First-principles data

formula; space group; case; functional; remark; result
Y; P63/mmc, No. 194; shear displacement of 1/3[-1-123] across the (11-22) slip plane; PBEsol on r2SCAN geometries; not checked against measurements; γus (normal and lateral relaxation) 547 mJ/m²
amorphous indium gallium zinc oxide with an atomic ratio of In:Ga:Zn = 1:3:2; -; O atom (neighbours Ga at 1.85 Å (which has 4 O), Ga at 1.93 Å (4 O), Ga at 2.05 Å (5 O)), no defects, quench #2; LAK ΔSCF on r2SCAN geometries; "not checked against measurements; a learned potential made the glass"; EB(O 1s) − ⟨EB(O 1s, defect-free film)⟩ 0.46 eV
bare Mo(110); -; C atom (bonded to H, C and S, and to Mo of the surface) of intact adsorbed thiophene, coverage 0.89 per nm²; PBEsol ΔSCF on r2SCAN+rVV10 geometries; "not checked against measurements; at best metastable, as a reacted form is lower"; core-level C 1s binding-energy shift (relative to C bonded to H, C and S in gaseous thiophene, after adding the adsorbate-free surface's work function) -1.79 eV
reaction cyclo[C(CH2CH3)(SiH2)CHCHCHCH]* → (EtCp)* + SiH2* on Ni/Si-terminated NiSi(010) (axes b < a < c); -; -; harmonic transition-state theory on RPBE//rev-vdW-DF2; -; "lg(k_fwd/s⁻¹) at 200 °C 6.3; lg(k_fwd/s⁻¹) at 300 °C 7.5; lg(k_fwd/s⁻¹) at 400 °C 8.4; log₁₀(k_−1/s⁻¹), reverse step, per site with θ = 1 for each reacting adsorbate, T = 300 °C 2.6"
Σ9 (111)/(-1-15)[1-10] asymmetric tilt grain boundary in diamond-cubic Si; -; -; r2SCAN meta-GGA; from thin grains and few k-points, so it can be tenths of an eV off; "highest occupied level relative to the bulk valence band maximum -0.11 eV; lowest unoccupied level relative to the bulk CBM 0.02 eV"
gaseous GaMeF; -; name: fluoro(methyl)gallium; r2SCAN-D4//ωB97X-D3(BJ); not checked against measurements; "vertical ionization potential 8.46 eV; adiabatic ionization energy (AIE) 7.40 eV; vertical EA 1.16 eV; electron affinity (adiabatic) 1.52 eV; VDE (anion) 1.73 eV"
elementary step *H2O → *OH + *H on tetragonal-phase MoSi2(110) with mixed Mo/Si termination; -; -; optB88-vdW//rev-vdW-DF2; not checked against measurements; reaction energy relative to isolated adsorbed species, without coadsorbate interactions -0.41 eV
amorphous hydrogenated silicon nitride (SiN:H) with 20 atomic percent hydrogen (simulation cell Si44N62H26); -; one He atom; r2SCAN on r2SCAN+rVV10 geometries; "not checked against measurements; the glass is a bond-switching model"; E(host + gas) − E(host) − E(free gas) at the most stable site (median of 5 cells) 0.07 eV
Co(CH3CH(CH2)CH3)Cl adsorbed on Al/Co-terminated CoAl(110); -; -; optB88-vdW//rev-vdW-DF2; "the same calculation in rev-vdW-DF2 missed its lab check; the program warned about an electronic state"; ΔEf [Co(s), CH4(g), HCl(g), H2(g) reference] 1.72 eV
ZnO:Al (P6_3mc, N_Al = 5.9×10²⁰ cm⁻³, substitutional on 1.39% of the Zn sublattice); -; periodically repeated neutral dopants, lattice constants fixed at the undoped r2SCAN values; r2SCAN meta-GGA; the same calculation in HSE06 missed its lab check; spin–orbit coupling (SOC) correction to the optical mass for rigid-band filling of the pure host to the same electron density 0.0 %
Fe + Cu system (two neutral atoms in free space); -; lowest-energy spin-unrestricted solution found; scalar-relativistic r2SCAN; -; "net number of unpaired spins at a separation of 0.25 Å 1; net number of unpaired spins at a separation of 0.3 Å 1; net number of unpaired spins at a separation of 0.35 Å 1; net number of unpaired spins at a separation of 0.4 Å 3; net number of unpaired spins at a separation of 0.45 Å 1; net number of unpaired spins at a separation of 0.6 Å 3"
(100) face of face-centered cubic iridium with a periodic array of hydrogen adatoms (one per primitive surface mesh); -; primitive surface unit cell; r2SCAN meta-GGA; "not checked against measurements; the layer's order was imposed; the layer has no moiré or disorder to scatter from"; electron band-switching probability on reflection 0.10
bare monoclinic WO3(001); -; ordered monolayer of the alcohol C4H10O (R-OH → RO* + H*, R = butyl, H* on a surface anion), 3.69 molecules per nm², 2 per cell; rev-vdW-DF2; "this kind of calculation missed its lab check; such tilts were far too large; protons moved, so the layer isn't quite the equation's product"; mean chain tilt from the substrate normal 47 °
Hf2Si2O5N2 with an amorphous structure; -; reaction Si-O + HF → Si-F + H-O of one molecule with one Si-O bond, avg. over 2 typical bond sites; rev-vdW-DF2 on r2SCAN+rVV10 geometries; "barely checked against measurements; a learned potential made the glass; probably about 0.2 eV too low, to judge by coupled cluster on molecules; the search is unsure in glasses with a metal; many such bonds gave no path; the molecule may have easier ways to react; at some sites the attacked bond doesn't fully break; at some sites a higher saddle may lie on the way; at some sites it includes the molecule's move from another atom, where it may react more easily"; E_act with respect to the molecule's most favorable state next to the bond 1.19 eV
Cl in place of one Si atom 2.1 Å below the Sc-terminated ScSi(010) surface; -; axes c < a < b; RPBE on rescaled rev-vdW-DF2 geometries; "the same calculation in rev-vdW-DF2 missed its lab check on pure metals; run without spin, though it may be magnetic"; substitution energy of Cl for Si (Cl referenced to gas-phase HCl minus ½ H2, Si to solid Si) 1.28 eV
the gas-phase dissociation Ti(SiH3)Cl3 → TiCl3 + SiH3; -; -; PBE0-D3(BJ)//ωB97X-D3(BJ); not checked against measurements; D_0 1.62 eV